Computed values

Crystal  System  Method  Remark  ¹⁷O C_Q [MHz]
amorphous InGaZnO4  O atom (bonded to 2 In and 2 Zn; 3.79 Å from the defect) at interstitial H (charge -1; as H on metal; nearest metals Zn at 1.7 Å, In at 1.8 Å, Zn at 2.8 Å, In at 2.8 Å and Ga at 2.9 Å)  LAK on r2SCAN geometries  such values missed their lab check; a learned potential made the glass; usually not the lowest form at this charge  3.50